First-principles data

We ran r2SCAN meta-GGA on an O atom (bonded to 1 In, 1 Ga and 1 Zn; 2.83 Å from the defect) at an O vacancy holding one H (charge +1; as H on metal; the missing O was bonded to 2 In, 1 Ga and 1 Zn; nearest metals Ga at 1.7 Å, In at 2.4 Å, Zn at 2.6 Å, In at 2.8 Å and Zn at 3.2 Å) in amorphous form of InGaZnO4 (remark: not checked against measurements; a learned potential made the glass; without the cell's charged background, about 0.2 eV higher per unit of positive charge; with the core hole its sign may differ) and found that its initial-state O 1s binding-energy shift (relative to its element's mean in the defect-free film) is 0.13 eV and its initial-state O 1s binding-energy shift (relative to the same atom without the defect) is 0.07 eV.